Computed values

Zr2NbCu (P4/mmm); r2SCAN; distance between the nearest zirconium and copper atoms: 2.88 Å; distance between the nearest zirconium and niobium atoms: 2.92 Å
Ra3TiO5 (I4/mcm); r2SCAN; distance between the nearest titanium and oxygen atoms: 1.82 Å; distance between the nearest radium and oxygen atoms: 2.74 Å
Tl2Pb3USe6 (C2/m); r2SCAN+rVV10; distance between the nearest uranium and selenium atoms: 2.83 Å; distance between the nearest lead and selenium atoms: 2.93 Å; distance between the nearest thallium and selenium atoms: 3.17 Å
In2Sn3Cl8 (C2/m); r2SCAN+rVV10; distance between the nearest tin and chlorine atoms: 2.65 Å; distance between the nearest indium and chlorine atoms: 3.02 Å
BaAuAl2Sn (I4mm); r2SCAN; distance between the nearest gold and aluminum atoms: 2.58 Å; distance between the nearest aluminum and tin atoms: 2.88 Å; distance between the nearest barium and tin atoms: 3.47 Å
Na2PdCl5 (Cmcm); r2SCAN+rVV10; distance between the nearest palladium and chlorine atoms: 2.30 Å; distance between the nearest sodium and chlorine atoms: 2.66 Å
CaYb(CN2)Br2 (Cm); r2SCAN; distance between the nearest carbon and nitrogen atoms: 1.23 Å; distance between the nearest calcium and nitrogen atoms: 2.47 Å; distance between the nearest ytterbium and nitrogen atoms: 2.47 Å; distance between the nearest calcium and bromine atoms: 2.98 Å; distance between the nearest ytterbium and bromine atoms: 2.98 Å
InNp2Cl8 (C2/m); r2SCAN+rVV10; distance between the nearest neptunium and chlorine atoms: 2.78 Å; distance between the nearest indium and chlorine atoms: 3.13 Å
MnSc2NpO8 (Cmmm); r2SCAN+U; distance between the nearest manganese and oxygen atoms: 1.89 Å; distance between the nearest neptunium and oxygen atoms: 2.00 Å; distance between the nearest scandium and oxygen atoms: 2.03 Å
Sc6Ni2N (P21/c); r2SCAN; distance between the nearest scandium and nitrogen atoms: 2.20 Å; distance between the nearest scandium and nickel atoms: 2.55 Å
Cd2GeSe4 (I-42m); r2SCAN+rVV10; distance between the nearest germanium and selenium atoms: 2.36 Å; distance between the nearest cadmium and selenium atoms: 2.64 Å
NiPu2HfS5 (Cmc21); r2SCAN; distance between the nearest nickel and sulfur atoms: 2.19 Å; distance between the nearest hafnium and sulfur atoms: 2.47 Å; distance between the nearest plutonium and sulfur atoms: 2.76 Å
Y3Ag5Zn6 (Immm); r2SCAN; distance between the nearest silver and zinc atoms: 2.59 Å; distance between the nearest yttrium and zinc atoms: 3.10 Å
MgCo4Zn8 (I4/mmm); r2SCAN; smallest cobalt–cobalt separation d_min: 2.45 Å; distance between the nearest cobalt and zinc atoms: 2.47 Å; distance between the nearest magnesium and zinc atoms: 2.80 Å
TaV2W3Mo6 (Cmmm); r2SCAN; distance between the nearest vanadium and molybdenum atoms: 2.67 Å; distance between the nearest tantalum and molybdenum atoms: 2.71 Å; distance between the nearest tungsten and molybdenum atoms: 2.72 Å; smallest tungsten–tungsten separation d_min: 2.73 Å
Fr2Li2SiO4 (P-1); r2SCAN; distance between the nearest silicon and oxygen atoms: 1.62 Å; distance between the nearest lithium and oxygen atoms: 1.89 Å; distance between the nearest francium and oxygen atoms: 2.94 Å; distance between the nearest francium and lithium atoms: 3.04 Å
FeGe2 (I4/mcm); r2SCAN; smallest iron–iron separation d_min: 2.46 Å; distance between the nearest iron and germanium atoms: 2.55 Å
Cs2Hg3S4 (Ibam); r2SCAN+rVV10; distance between the nearest mercury and sulfur atoms: 2.36 Å; distance between the nearest cesium and sulfur atoms: 3.52 Å
Ca2PdSnO6 (P21/c); r2SCAN; distance between the nearest palladium and oxygen atoms: 2.01 Å; distance between the nearest tin and oxygen atoms: 2.05 Å; distance between the nearest calcium and oxygen atoms: 2.31 Å
HfZrMo4 (F-43m); r2SCAN; smallest molybdenum–molybdenum separation d_min: 2.68 Å; distance between the nearest hafnium and molybdenum atoms: 3.14 Å; distance between the nearest zirconium and molybdenum atoms: 3.14 Å
Y12Ni6Pd (Im-3); r2SCAN; smallest nickel–nickel separation d_min: 2.36 Å; distance between the nearest yttrium and nickel atoms: 2.66 Å; distance between the nearest yttrium and palladium atoms: 3.41 Å
Na4Ag3Cl8 (C2/m); r2SCAN; distance between the nearest silver and chlorine atoms: 2.57 Å; distance between the nearest sodium and chlorine atoms: 2.68 Å
Fe2Rh9Zn (P4/mmm); r2SCAN; distance between the nearest iron and rhodium atoms: 2.64 Å; smallest rhodium–rhodium separation d_min: 2.66 Å; distance between the nearest rhodium and zinc atoms: 2.67 Å
Rb2K2Sb2O5 (Cm); r2SCAN; distance between the nearest antimony and oxygen atoms: 1.91 Å; distance between the nearest potassium and oxygen atoms: 2.62 Å; distance between the nearest rubidium and oxygen atoms: 2.93 Å